Calculated properties

Formula; Symmetry; Case; Method; Remark; Result
dissociation of adsorbed RhH(PF3)4 into adsorbed Rh(PF3)4 and H on H-precovered Rh(111) (7.6 H atoms per nm²); -; lateral cell area: 1.57 nm²; harmonic transition-state theory on RPBE//rev-vdW-DF2; "may be too fast, as any rise to the separated fragments isn't counted; the reactant is unbound in this method, so this means little"; "log10 of the forward rate constant in s⁻¹ at 200 °C 10.8; log10 of the forward rate constant in s⁻¹ at 300 °C 11.2; log10 of the forward rate constant in s⁻¹ at 400 °C 11.5"
α-cristobalite SiO2(101) with 4.9 single silanols per nm²; -; "band of the Si-O stretch of OH bonded to Si (mixed with the bend of OH bonded to Si; the lower in wavenumber of 2 such; one mode per cell) at the reacting site after the step O-H* + MoCl5 → O-MoCl4* + HCl, 1.6 nm² cell"; rev-vdW-DF2; "such values missed their lab check in r2SCAN+rVV10; the product may have lower forms"; ω_harm 892 cm⁻¹
clean m-HfO2(-111); -; "Si atom (in C2H6ClSi; bonded to 2 C and Cl, and to O of the surface) of reacted SiMe2Cl2 (split into C2H6ClSi (on Hf and O) and Cl (on Hf)), adsorbate coverage of 0.76 per nm²"; r2SCAN ΔSCF on r2SCAN+rVV10 geometries; "not checked against measurements; other products may be lower"; "core-level Si 2p3/2 binding-energy shift (relative to Si bonded to 2 C and 2 Cl in gaseous SiMe2Cl2) -0.84 eV; initial-state part of the Si 2p3/2 shift (relative to Si bonded to 2 C and 2 Cl in gaseous SiMe2Cl2) 0.18 eV; final-state (screening) part of the Si 2p3/2 shift (relative to Si bonded to 2 C and 2 Cl in gaseous SiMe2Cl2) -1.02 eV"
cubic Y2O3; Ia-3; Al on Y's site next to Si on Y's site, charge 0, spin 1/2, on the Y site with 6 O at a mean 2.28 Å and the Y site with 6 O at a mean 2.28 Å, about C1 symmetry, nucleus: Al with 5 O at 1.84 to 2.08 Å, part of the defect, 5.55 Å from the atom with the most spin; HSE06; "this charge is never the stable one; the isotropic part lacks core polarization"; "isotropic hyperfine parameter a for ²⁷Al 1.92 MHz; axial part b of the aluminum-27 hyperfine interaction (A∥ = A_iso + 2b) 0.07 MHz"
As2Se3; C2/m; Au on the As site (Au(As)), Wyckoff position 4i, 3-fold coordinated by Se, average bond length 2.47 Å; HSE06; "a lower state may be missing; spin-orbit coupling matters here, and is left out; less sure for a partly filled d or f shell; a charge may not be stable; this method missed its lab check"; "trap depth Ec − Et (+/2+) 0.86 eV; trap depth Ec − Et (0/+) 0.71 eV"
zero-bias (short-circuit) wurtzite GaN(0001) capacitor with two RuO2-terminated SrRuO3(001) contacts; -; 8 cation planes thick, cubic perovskite SrRuO3 strained to fit the film, single domain, at the interface that the polarization points toward; r2SCAN+rVV10; "not checked against measurements; an electrode reconstructed; an interface reacted"; "interfacial separation (outermost film cations to first electrode plane) 2.07 angstrom; buckling Δz of the first electrode plane 0.96 angstrom; Q_Bader/A of the electrode's nearer half -4.57 e/nm²; mean Bader charge on the outermost nitrogen atoms of the film -1.60 e; maximum N–cation rumpling at the film's termination (positive for N outward) -0.50 angstrom"
hydroxylated β-Ga2O3(010) surface with 5.8 terminal and 5.8 bridging OH groups per nm²; -; "O atom (in C4H10GaO3; bonded to H and O; donating an H bond to O) of the adsorbed product of the step O-GaEt2* + O3 → O-GaEt(CH2CH2-OOOH)* (earlier: GaEt3 binds at O-H and loses Et as C2H6), adsorbate coverage of 0.73 per nm²"; r2SCAN ΔSCF on r2SCAN+rVV10 geometries; "its lab check passed, but had no case like this; the product may have lower forms; less sure, as electrons probably drifted into a level that the hole pulls down"; "O 1s BE (vs. E_vac of the adsorbate-free surface, one-point calibration to experiment) 538.39 eV; ΔBE(O 1s) vs. the substrate peak 2.65 eV; final-state (screening) contribution to the O 1s binding energy shift from the substrate line 0.93 eV"
CuAu-type In0.5Ga0.5As; -; Ag on the Ga site (Ag(Ga)), chemically ordered alloy, most stable configuration at every charge state; r2SCAN; not checked against measurements; "lowest principal value of the force dipole tensor at defect charge q = -1, Fermi level at the top of the valence band (positive when it dilates the crystal) 0.4 eV; P2 (principal elastic dipole components ordered P1 ≤ P2 ≤ P3, positive = expansive), q = -1, EF = E_VBM 2.9 eV; largest elastic dipole eigenvalue at charge -1, Fermi energy at the valence-band maximum (positive if the lattice expands) 2.9 eV"
gaseous SeO2(OH); -; name: hydroxodioxoselenium; binary-encounter-Bethe (BEB) theory on G0W0 levels//ωB97X-D3(BJ); not checked against measurements; "total electron ionization cross section at 12 eV 0.0268 Å²; total electron ionization cross section at 15 eV 0.589 Å²; total electron ionization cross section at 20 eV 2.14 Å²; total electron ionization cross section at 30 eV 4.69 Å²; total electron ionization cross section at 50 eV 7.23 Å²; total electron ionization cross section at 70 eV 8.07 Å²"
a-Ti30W45N25; -; amorphized by a melt-quench cycle; LDA on PBEsol geometries; "its elements have begun to separate, so it may depend on the cell's size; a learned potential made the glass"; density of states at the Fermi level 0.61 states/(eV atom)
β-Si3N4(0001) with NH2 and NH coverages of 6.0 and 6.0 nm⁻²; -; "band of the C-C stretch of CH3 bonded to C (mixed with the N-C stretch of CH2 bonded to C and N; Si-N stretch of NH bonded to Hf and Si; the lower in wavenumber of 2 such; 2 modes per cell) at the reacting site after the step N-H* + Hf(NEtMe)4 → N-Hf(NEtMe)3* + HNEtMe, A_cell = 1.5 nm²"; rev-vdW-DF2; "not checked against measurements; the product may have lower forms"; infrared intensity I⊥ (per cell, field perpendicular to the surface plane) 74 km/mol
(001) superlattice composed of the perovskites BaTiO3 and BaZrO3; -; (3,1) stacking, σ = 0, Pmc2₁, pseudocubic setting, a ≤ b; PBEsol; not checked against measurements; "mean Ti polar displacement ⟨ua⟩ 0.154 angstrom; average polar shift of Ti in the b direction 0.154 angstrom; average c-axis polar displacement of titanium atoms 0.000 angstrom"
rhombohedral perovskite LaAlO3; -; Ru on the La site (Ru(La)); G₀W₀@r2SCAN + r2SCAN relaxation energies; "less sure for a partly filled d or f shell; r2SCAN misplaces the host's 4f levels; the host's gap may be too narrow; not converged with the cell's size; not checked against measurements"; "trap level Et − Ev (+/3+) 1.02 eV; trap level Et − Ev (0/+) 2.04 eV; trap level Et − Ev (-/0) 2.98 eV"
amorphous In-Zn oxide (In:Zn = 1:2); -; "O atom (bonded to 1 In and 3 Zn; to 2 In and 2 Zn without the defect; 2.64 Å from the defect) at interstitial H (charge -1; as a hydroxyl; nearest metals Zn at 2.2 Å, Zn at 2.4 Å, Zn at 2.5 Å, In at 2.7 Å and In at 2.7 Å)"; r2SCAN; "such values missed their lab check; a learned potential made the glass; metals trap two of the electrons, and in HSE06 such forms are almost never as stable as charge +1; includes a lasting rearrangement of the glass"; "electric quadrupole coupling constant C_Q of the O-17 nucleus 3.15 MHz; quadrupolar asymmetry 0.75"
bcc W Σ5 (310)[001] symmetrical tilt grain boundary with Sn impurity; -; Γ = 1/0.79 atoms/nm²; RPBE; the same calculation in r2SCAN missed its lab check; E_seg,min (from a bulk W substitutional site, negative if bound) -1.02 eV
Ga7AlAs8; F-43m; Sc on Ga's site, an ordered alloy, on the 24g site with 4 As neighbours at a mean 2.46 Å; HSE06; -; only stable charge state 0.00 e